DFT (PBE) predicts that an Al$_{2}$Ga$_{2}$Sr(010) slab (C2/m) (4.4 Å film) has a work function of 3.96 eV.
DFT (LDA) predicts that the (0001) surface of Au3Mg2 (P-3m1) (5.6 Å film) has a work function of 4.11 eV.
DFT (PBE) gives a (001)-oriented film of TiGe$_{2}$ (about 11 Å thick) a work function of 4.03 eV.
DFT (PBE) gives the (001) surface of Zr3CN2 (Immm) (19.5 Å film) a work function of 2.52 eV.
PBE+D3(BJ) gives indium replacing tin in a sheet of SnO$_{2}$ (8.33% In) a work function of 8.46 eV.
DFT (LDA) predicts that an Al$_{2}$Ni(10$\bar{1}$0) slab (P$\bar{3}$m1) (12.0 Å film) has a work function of 4.01 eV.
DFT (LDA) gives the (11$\bar{2}$0) face of nickeline (NiAs) (5.4 Å film) a work function of 5.09 eV.
DFT (PBEsol) predicts that a (0001) film of RuIr (about 9 Å thick ({0001} on the underlying hexagonal axes), with Ag for the outermost Ir) has a work function of 4.64 eV.
DFT (r2SCAN) gives a hcp Cu(10$\bar{1}$0) slab (P6$_{3}$/mmc) (6.6 Å film) a work function of 4.64 eV. In the lab, Cu (Fm-3m) shows a work function of 4.5 eV (approximate).
TPSS gives tantalum replacing tungsten in a sheet of ordered W$_{0.5}$Mo$_{0.5}$S$_{1.5}$Te$_{0.5}$ (16.7% Ta) (remark: doubtful) a work function of 5.81 eV.
DFT (LDA) predicts that an ordered Ta$_{0.5}$Nb$_{0.5}$WO$_{4}$(010) slab (Cmmm) (10.4 Å film) has a work function of 5.05 eV.
DFT (PBE) gives an AlCuNi(11$\bar{2}$0) slab (P3m1) (5.4 Å film) a work function of 4.24 eV.
DFT (LDA) gives a WNbO$_{4}$(100) slab (Cmmm) (3.5 Å film) a work function of 6.28 eV.
DFT (LDA) predicts that a MoTi$_{3}$N$_{2}$(100) slab (Imm2) (6.2 Å film) has a work function of 3.86 eV.
r²SCAN+D3(BJ) gives an anti-NiAs-type NbN(11$\bar{2}$0) slab (7.5 Å film) a work function of 3.90 eV. Experiment gives NbN (phase not stated) a work function of 3.92 eV.
PBE+rVV10L gives a sheet of NbSSe (P63mc) (1 layer) (remark: doubtful) a work function of 5.63 eV.
DFT (PBEsol) gives a (001)-oriented film of Ta$_{2}$HfC$_{3}$ (about 10 Å thick ({110} on the underlying cubic axes)) a work function of 4.20 eV.
r²SCAN+SOC predicts that a fcc Pt(001) slab (5.9 Å film) has a work function of 5.64 eV. In experiments on Pt (Fm-3m), the work function is 5.3 eV (electrode metal).
DFT (PBE) gives the (11-20) surface of FePt2Ni4 (R-3m) (6.6 Å film) a work function of 4.70 eV.
rev-vdW-DF2 gives a two-dimensional crystal of MoCoS$_{2}$Se$_{2}$ (Cm) (2 layers) a work function of 5.05 eV.
DFT (PBEsol) predicts that Pb substituting for Sb (site 3 of 4) in a sheet of SnGeSb4Te8 (25% Pb) (remark: doubtful) has a work function of 4.81 eV.
DFT (r2SCAN) gives a (001) film of MnTe2 (about 8 Å thick, with Cr for the outermost Mn) a work function of 5.09 eV.
DFT (PBEsol) predicts that an ordered Hf$_{1.5}$Ti$_{0.5}$N(010) slab (Amm2) (3.7 Å film) has a work function of 3.82 eV.
DFT (PBEsol) predicts that a Ni$_{2}$ScLuSb$_{2}$(11$\bar{2}$0) slab (R3m) (6.5 Å film) has a work function of 3.98 eV.